{"formula": "ordered In0.5Ga0.25Al0.25Sb", "sg": "P-4m2", "xc": "r2SCAN", "formation energy from the elements [eV per atom]": -0.23}
{"formula": "ordered CdSnS0.5SeTe0.5", "sg": "Pmm2", "case": "superlattice, 4/4 stacking", "xc": "r2SCAN", "formation energy from the elements [eV per atom]": -0.46}
{"formula": "CaCl3Cs", "sg": "P63/mmc", "xc": "PET-OMAD-S+D3(BJ) (machine-learned potential)", "formation energy from the elements [eV per atom]": -2.42}
{"formula": "ordered Al2Sb0.5As0.5Bi", "sg": "P-4m2", "case": "superlattice, 2/2 stacking", "xc": "r²SCAN+D3(BJ)", "remark": "doubtful: it includes the strain energy of another functional's geometry", "formation energy from the elements [eV per atom]": -0.16}
{"formula": "CoCu2Pt2RuTi2", "sg": "Pmmm", "case": "superlattice, 2/2 stacking", "xc": "SevenNet-l3i5 (machine-learned potential)", "formation energy from the elements [eV per atom]": -0.46}
{"formula": "AlN3Y2", "sg": "Immm", "xc": "SevenNet-l3i5 (machine-learned potential)", "formation energy from the elements [eV per atom]": -1.33}
{"formula": "Fe2Ni4PdPt", "sg": "Pmm2", "case": "superlattice, 1/1 stacking", "xc": "AM05", "remark": "doubtful: it includes the strain energy of another functional's geometry", "formation energy from the elements [eV per atom]": -0.09}
{"formula": "NbS2", "case": "two-dimensional crystal", "xc": "LDA", "remark": "doubtful: it includes the strain energy of another functional's geometry", "formation energy from the elements [eV per atom]": -1.11}
{"formula": "ordered Hf0.25Ti0.25Zr0.5N", "sg": "Cm", "case": "superlattice, 1/1 stacking", "xc": "PBE", "formation energy from the elements [eV per atom]": -1.68}
{"formula": "BiSbSe3", "case": "two-dimensional crystal", "xc": "r2SCAN", "remark": "doubtful: it includes the strain energy of another functional's geometry", "formation energy from the elements [eV per atom]": -0.33}
{"formula": "InN3Sc2", "sg": "Immm", "xc": "PBE", "formation energy from the elements [eV per atom]": -1.13}
{"formula": "FeW", "sg": "Pm-3m", "case": "superlattice, 1/1 stacking", "xc": "PBEsol", "formation energy from the elements [eV per atom]": 0.17}